Within DD-PBE0 on HSE06 geometries, the Ca_Y–F_O pair in cubic yttrium oxide (charge -1, spin 1/2, on the Y site with 6 O at a mean 2.28 Å, about C1 symmetry, nucleus: Y with 5 O at 2.22 to 2.33 Å and 1 F at 2.42 Å, 4.0 Å from the atom with the most spin) (remark: hardly checked against measurements for such a metal; the orbital term is left out, and may be large; the isotropic part lacks core polarization) is found to have an isotropic HFCC of ⁸⁹Y of -33.3 MHz and a ⁸⁹Y dipolar hyperfine coupling constant T (A∥ = A_iso + 2T) of -3.52 MHz.
3C-SiC (F-43m) with Tl on 1.56% of the C sites (7.6×10²⁰ cm⁻³) (periodic array of neutral dopants, at the undoped r2SCAN lattice, no spin-orbit coupling) was studied in DFT (r2SCAN) (remark: not checked against measurements; its carriers are neither clearly free nor bound), where its ΔE_VBM (doped minus undoped, host cores aligned) equals -0.112 eV, its remaining spectral weight at the top of the valence band equals 88 %, its Tl-projected weight of the valence-band edge equals 0.6 %, its difference in valence band edge energy between spin channels (minority minus majority) equals 0.008 eV, its doping-induced conduction band edge shift (aligned at the host cores) equals -0.002 eV and its Bloch spectral weight of the CB edge equals 96 %.
The Mg_Si–Mg_Si pair in β-silicon nitride (P63/m) (in its lowest form at each charge) was studied in hybrid DFT (HSE06) (remark: the pair may not be bound; the supercell may bias an open shell's anisotropy; not checked against measurements), where its defect level E(-2/-3) − E_v, hydrostatic strain with ΔV/V₀ = -1.5% equals 2.470 eV, its defect level E(-2/-3) − E_v, hydrostatic strain with ΔV/V₀ = +1.5% equals 2.240 eV, its (-2/-3) charge transition level above the VBM at -2% biaxial strain in the (001) plane equals 2.397 eV, its (-2/-3) charge transition level above the VBM at +2% biaxial strain in the (001) plane equals 2.379 eV, its CTL (-2/-3) from the valence band edge at -1% strain, [100] uniaxial loading, most favourable orientation equals 2.353 eV and its CTL (-2/-3) from the valence band edge at +1% strain, [100] uniaxial loading, most favourable orientation equals 2.340 eV.
Within harmonic transition-state theory on RPBE//rev-vdW-DF2, the reaction AlH(CH3)2* → Al(CH3)2* + H* on Al-terminated γ-TiAl(110) precovered with 17.5 Al per nm² (1.37 nm² cell) is found to have a log10 of the reaction probability per gas-surface collision at 300 °C of -0.7.